At the rMS-RPBEl level, V6Au (R-3, no. 148) shows a density of states within about 0.2 eV of the Fermi level of 0.944 states/eV per atom.
At the DFT (PBEsol) level, the V4AuC2S (11-20) surface (P-6m2, no. 187) (6.0 Å thick film) shows a density of states within about 0.2 eV of the Fermi level of 0.950 states/eV per atom.